Simulation summary

## Rb2K2AgAuP2 (space group Pm, no. 6), +1.5% biaxial strain in the (010) plane
M06 results
computed band gap: 2.4 eV

## Ag2BiPO6 (space group C2/m, no. 12)
MS0 results
computed band gap: 0.6 eV

## Nb2TiTa5 (space group Imm2, no. 44)
hybrid DFT (HSE06) results
computed band gap: 0.0 eV

## Ba2CdPb7 (space group P-4m2, no. 115), on the lattice of Ba2CdIn7
mBEEF results
computed band gap: 0.0 eV

## Ta4Co7Ag (space group R-3m, no. 166), -1% uniaxial strain along [1-100]
HSEsol results
computed band gap: 0.0 eV

## As4Te5 (space group P21/m, no. 11)
B3LYP results
computed band gap: 1.8 eV

## AuPd2CuSn2 (space group P3m1, no. 156), +1% uniaxial strain along [1-100], other dimensions held
hybrid DFT (HSE06) results
computed band gap: 0.0 eV

## PtCoCu2Al6 (space group P3m1, no. 156)
DFT (r2SCAN) results
computed band gap: 0.0 eV

## ordered Mg0.5Cd0.5S0.5Te0.25Se0.25 (space group P4/mmm, no. 123)
hybrid DFT (HSE06) results
computed band gap: 0.0 eV

## ordered Mg0.4Zn0.6O (space group Imm2, no. 44), -4.5% biaxial strain in the (001) plane
HSE06@PBE results
computed band gap: 3.4 eV
experimental value: Mg0.4Zn0.6O (alloy, wurtzite, P63mc): optical gap = 4.35 eV (film, 298 K, direct-gap plot, excitonic edge, barrier layer, optical transmittance)

## Mg2Ga2O5 (space group P63/mmc, no. 194)
hybrid DFT (HSE06) results
computed band gap: 4.1 eV

## YFe2Al2 (space group I4/mmm, no. 139), spins ferromagnetic
hybrid DFT (HSE06) results
remark: doubtful: the cell isn't fully relaxed
computed band gap: 0.0 eV